Task: estimate the DFT (PBE) result for Li<sub>4</sub>Zn<sub>2</sub>PbSn (#166).
Answer: enthalpy of formation -0.24 eV per atom

Task: estimate the DFT (PBE) result for InGaO3 (R3c) (remark: doubtful: it includes the strain energy of another functional's geometry).
Answer: enthalpy of formation -1.65 eV per atom

Task: estimate the r2SCAN meta-GGA result for CuIrNiAl (#160) (remark: doubtful: it includes the strain energy of another functional's geometry).
Answer: enthalpy of formation -0.22 eV per atom

Task: estimate the PET-OMat-S (machine-learned potential) result for Zr<sub>5</sub>SiN<sub>8</sub> (#82).
Answer: enthalpy of formation -1.36 eV per atom